DFT results

the RPA on formation and cohesion (on r2SCAN's orbitals) run on LiLaRh2As2 (P-3m1) (remark: from grey As) finished: formation energy by the RPA = -0.936 eV per atom
the RPA on formation and cohesion (on r2SCAN's orbitals) run on Pb2HfZrO6 (R3) (remark: from hcp Zr) finished: formation energy by the RPA = -2.72 eV per atom
the RPA on formation and cohesion (on r2SCAN's orbitals) run on Zr3S4 (Cmmm) (remark: from hcp Zr) finished: formation energy by the RPA = -1.76 eV per atom
the RPA on formation and cohesion (on r2SCAN's orbitals) run on V3C (Cmcm) finished: formation energy by the RPA = -0.36 eV per atom
the RPA on formation and cohesion (on r2SCAN's orbitals) run on Zr2Se3S3 (Pm) (remark: from hcp Zr) finished: formation energy by the RPA = -1.32 eV per atom
the RPA on formation and cohesion (on r2SCAN's orbitals) run on B2O3-I finished: formation energy by the RPA = -2.58 eV per atom, cohesive energy by the RPA = 6.29 eV per atom [measured: formation enthalpy -1272.8 kJ/mol (hexagonal, 298 K), cohesive energy 6.4718 eV per atom (hexagonal, 0 K)]
the RPA on formation and cohesion (on r2SCAN's orbitals) run on ZnTi3N (Cmcm) (remark: from hcp Ti) finished: formation energy by the RPA = -0.894 eV per atom
the RPA on formation and cohesion (on r2SCAN's orbitals) run on Hf2Mg (P6_3/mmc) finished: formation energy by the RPA = 0.09 eV per atom, cohesive energy by the RPA = 4.59 eV per atom